Simulation summary

- hydroxylated bixbyite In₂O₃(111) (3.4 bridging OH nm⁻²), reaction O-H* + SiH2(NEt2)2 → O-SiH2(NEt2)* + HNEt2 (first ligand exchange), lateral cell area of 1.78 nm²: r²SCAN+rVV10 (remark: not checked against measurements; a more strongly bound state lies off this path) pre-reaction adsorption energy, negative when bound -1.32 eV
- beta-Ga2O3 (C2/m), Na on Ga's site, octahedral Ga site, neutral: HSE06 d_NN(Na–O) 2.05 Å, separation of sodium from its 2nd nearest neighbouring oxygen atom 2.12 Å, Na–O distance (3rd nearest O atom) 2.15 Å, Na–O distance (4th nearest O atom) 2.24 Å, Na–O distance (5th nearest O atom) 2.26 Å, Na–O distance (6th nearest O atom) 2.30 Å
- SiO₂/Si(001) interface, Si dangling bond (backed by three Si, a centre of the Pb family) near the interface, 0.9 Å into the Si from interface 1, total charge 0, reaction: Si-H + H2O → Si-OH + H2: r²SCAN+rVV10 (remark: one path at one site in one model; not checked against measurements) reverse reaction barrier 1.97 eV
- amorphous multicomponent oxide with In, Ga and Zn cations in a mole ratio of 4:1:1, O atom (bonded to 4 In; 2.74 Å from the defect) at an O vacancy with one H 4.1 Å away (charge -1; as H on metal; the missing O was bonded to 3 In and 1 Ga; the metals nearest to the vacant site are In at 1.6 Å, In at 1.7 Å, In at 2.5 Å, In at 3.3 Å and In at 3.4 Å): HSE06 on r²SCAN geometries (remark: such values missed their lab check; a learned potential made the glass; it may ionize in a larger cell; metals trap two of the electrons, and in HSE06 such forms are almost never as stable as charge +1) electric quadrupole coupling constant C_Q of the O-17 nucleus -3.15 MHz
- GaAs (F-43m), Au substituting for Ga at an undissociated screw dislocation, Burgers vector 1/2⟨110⟩, line along ⟨110⟩, core structure: glide set, reconstructed with a double period, one defect per 16.0 Å of line: dielectric-dependent r²SCAN hybrid on r²SCAN geometries (remark: the same calculation in r2SCAN missed its lab check in Si) binding energy to the dislocation (positive = attractive) for a mid-gap Fermi level, charge state 0 at the core and -1 in the bulk 1.09 eV
- polar orthorhombic (Pca21) HfO₂ with Ca on 3.12% of the cation sites and Ta on 6.25% of the cation sites, σ = 0, single SQS configuration, Hf₂₉Ta₂CaO₆₄: PBEsol (remark: not checked against measurements) unit-cell parameter a 5.230 Å, lattice constant b 5.016 Å, unit-cell parameter c 5.044 Å
- clean (10-10) facet of AlN, etch step *Al + *NH2 + HBr(g) → *Al-Br + NH3(g) (HBr turning NH2 into NH3; once the site has reacted with 2 HBr), 0.93 nm² slab model: HSE06-D3(BJ)//r²SCAN+rVV10 theoretical E_g of the thin slab before reaction, surface states included 3.98 eV, position of the slab's highest filled level prior to reaction, with the vacuum level set to zero -7.35 eV, slab LUMO energy vs. vacuum before the reaction step -3.37 eV, theoretical electronic band gap of the thin slab model at the end of the step, including surface states, with any evolved gas removed 3.63 eV, highest occupied orbital energy ε_HOMO of the slab relative to E_vac (post-step, any volatile product removed) -6.85 eV, position of the slab's lowest empty electronic level after the step and loss of any gaseous product (vacuum level set to zero) -3.22 eV
- perovskite phase of RbTaO₃, stress-free, space group Pm-3m, pseudocubic axes a ≤ b ≤ c, single domain at 0 K and fixed strain: LDA (remark: the same calculation in r2SCAN+rVV10 missed its lab check; a very soft mode makes the permittivity uncertain along one axis; functionals disagree over twofold along one direction; functionals disagree on whether it's polar; the soft mode is very sensitive to the pseudopotentials) static dielectric constant ε_0 in the a direction 1060
- ruthenium substituting for aluminum at the Σ3 (112)[1-10] symmetric tilt grain boundary in L1_2 Al₃Sc, area per solute atom of 1.64 nm²: r2SCAN (remark: not checked against measurements) solute segregation energy to the energetically preferred site from a substitutional site in bulk Al₃Sc (negative if bound) -0.21 eV
- gas-phase dissociative ionization e⁻ + Hf(NMe2)3(OSiH3) → Hf(NMe2)3⁺ + SiH3O + 2 e⁻: B2GP-PLYP-D3(BJ)//ωB97X-D3(BJ) (remark: not checked against measurements) 0 K thermochemical threshold energy 11.48 eV
- amorphous oxide of Ga and Zn in the atomic ratio 1:5, O atom (neighbours Ga at 1.83 Å (which has 4 O), Zn at 1.91 Å (4 O), Zn at 1.94 Å (4 O)), pristine, quenched model 5, 1 eV broadening, energies calibrated against the measured ZnO peak: LAK with a full core hole on r²SCAN geometries (remark: not checked against measurements; a learned potential made the glass) peak absorption cross section at the oxygen K edge (1st peak out of 3) 0.80 Mb, peak absorption cross section at the oxygen K edge (2nd peak out of 3) 0.96 Mb, O K-edge XAS peak height (absolute cross section, 3rd of 3 peaks) 0.51 Mb
- (101)-oriented α-cristobalite SiO₂ with 4.9 single surface silanol groups per square nanometer, etch step (*O)SiF(CH3)2 + HCl(g) → *OH + SiClF(CH3)2(g) (HCl breaking the last Si-O back bond), 1.63 nm² slab model: r²SCAN+rVV10 theoretical E_g of the thin slab before reaction, surface states included 6.45 eV, theoretical band gap of the thin slab at the transition state, including surface states 5.78 eV, theoretical electronic band gap of the thin slab model at the end of the step, including surface states, with any evolved gas removed 6.71 eV
- ferroelectric orthorhombic HfO₂, complex formed by a Sc-for-Hf substitution and a Sr-for-Hf substitution, ground-state structure at each charge state q: HSE06 (remark: the pair may not be bound; not checked against measurements) charge-state -3 relaxation volume, Fermi level pinned to the valence band edge 16.6 Å³, relaxation volume in charge state -3 with the Fermi level at the conduction band minimum 12.4 Å³, biaxial strain coefficient of the formation energy ((001) plane, tensile strain positive) in charge state -3, Fermi energy at the valence-band maximum -292 meV/%, formation energy strain slope, uniaxial tension ∥ [100], q = -3, E_F − E_VBM = 0 -24 meV/%
- Ni(acac)2 adsorbed on Al/Ni-terminated NiAl(110) precovered with 3.0 C2H5 per nm², 1.64 nm² cell, acac: acetylacetonate: rev-vdW-DF2 q_Bader(ads) -0.90 e, work-function difference between the surface with and without the adsorbate -0.58 eV, highest harmonic vibrational frequency of the adsorbate 3103 1/cm
- the aqueous cleavage of the Si-O bond of Si(CH3)3-OH (a cluster model of a low-k organosilicate) by acid hydrolysis with H3O⁺, 3 further explicit waters, etchant at 1 mol/L, direct path with no adduct: DLPNO-CCSD(T)/CBS//B3LYP-D4 plus ωB97M-V/SMD solvation (remark: this method missed its lab check; probably too high, as the hydronium must stay beside the bond) ΔG of the reactant complex vs. separated reactants (25 °C) 33.5 kJ mol⁻¹, Gibbs energy of the transition state relative to the separated reactants (Si-O forms and Si-O breaks, 25 °C) 71.1 kJ/mol
- Sn-substituted BP (F-43m, B-site dopant fraction 3.12%, dopant concentration 1.3×10²¹ cm⁻³), periodic dopants in charge state q = 0, undoped lattice parameters from r2SCAN, w/o SOC: HSE06 on r²SCAN geometries (remark: this method missed its lab check) theoretical bandgap shift of the undoped host with the same number of added electrons and a uniform compensating background -0.033 eV, electron optical mass in the jellium-doped pure host at equal carrier density 0.407 m_e, unscreened plasma energy ħω_p of the undoped host at the same electron density in jellium 2.13 eV
- 4H-SiC, complex formed by a Ti-for-Si substitution and a N interstitial defect, ground-state structure at each charge state q: r2SCAN (remark: the spin is unsure; its two charges lie on unlike sites or axes; not checked against measurements) ε(+/0) − E_v 0.12 eV, pressure coefficient of the (+1/0) charge transition level with respect to the valence band edge 6 meV/GPa, linear pressure coefficient of E_CBM − ε(+1/0) -4 meV/GPa
- amorphous multicomponent oxide with In, Ga and Zn cations in a mole ratio of 2:1:2, In atom (with a share of the trapped electrons; neighbours O at 2.06, 2.21 and 2.33 Å; nearest metal Ga at 2.70 Å; 2.45 Å from the defect) at interstitial H (charge -1; as a hydroxyl; nearest metals Zn at 2.3 Å, Zn at 2.4 Å, In at 2.4 Å, Zn at 2.5 Å and Ga at 3.3 Å): r2SCAN (remark: such values missed their lab check, which had only other elements; a learned potential made the glass; it may ionize in a larger cell; metals trap two of the electrons, and in HSE06 such forms are almost never as stable as charge +1) ¹¹⁵In quadrupolar coupling constant C_Q -381 MHz, quadrupolar asymmetry parameter η_Q 0.43
- Ir(111) with a (2×2) O adlayer at quarter-monolayer coverage in fcc hollows, band of the scissor of CH2 bonded to C and Ir (mixed with the antisymmetric deformation of CH3 bonded to Pt; one mode per cell) at the reacting site after the step Pt(MeCp)Me3 → C9H15Pt* + H* (Pt(MeCp)Me3 dissociates at a C-H bond of the ring's methyl), A_cell = 1.0 nm²: r²SCAN+rVV10 (remark: not checked against measurements; the product may have lower forms) I_IR per cell (E ⊥ surface) 0.9 km/mol
- diffusion of the O interstitial or interstitialcy in bulk rock-salt TiN: PBEsol (remark: not checked against measurements) migration energy barrier 0.84 eV
- a 2-atom Ti cluster on Si(111), with one H on each top Si atom, lowest form found, including any reaction with the surface: rev-vdW-DF2 (remark: the same calculation in r2SCAN+rVV10 missed its lab check; it reacts with the surface, and a lower structure may well be missing) per-atom dissociation energy of the supported cluster into isolated adatoms 0.56 eV
- interstitial O near the interface of SiO2 on the polar faces of 4H-SiC (model 3), 5.6 Å into the 4H-SiC from interface 1, the Si face, (0001), of 4H-SiC against SiO2, bonded to 1 C + 2 Si at charge +2, bonded to 4 Si at charge -2: HSE06 (remark: one site in one model; its depth differs with its charge) integrated spin density in charge state +1 1 μ_B, shortest interatomic distance from the O atom to a bonded neighbour, C, charge state +1 1.382 Å, IAO partial charge on O (charge state +1) -0.56 e, peak single-atom spin from Hirshfeld population analysis, on C, in the +1 charge state 0.53 μ_B
- the reaction Ru(Me-amd)2(CO)2* → Ru(Me-amd)2(CO)* + CO* on Ru(10-15) precovered with 1.8 Me-amd per nm², 1.69 nm² cell, Me-amd: N,N'-dimethylacetamidinate: harmonic transition-state theory on rev-vdW-DF2 (remark: this method missed its lab check on clean surfaces' barriers; any barrier to entering the layer is left out; may be too fast, as any rise to the separated fragments isn't counted) log10 γ (reaction probability per gas-phase collision with the surface, no blocking by the layer, 300 °C) 0.0
- NiSi₂ (Fm-3m), Co impurity, rich limits from the elemental reference phases or the onset of spontaneous vacancy formation, neglecting secondary compound phases: PBEsol on r²SCAN geometries (remark: not checked against measurements) equilibrium activation energy for diffusion by the interstitial mechanism, relative to its most stable site (Ni-rich limit) 3.63 eV, equilibrium activation energy for diffusion by the interstitial mechanism, relative to its most stable site (Si-rich limit) 4.81 eV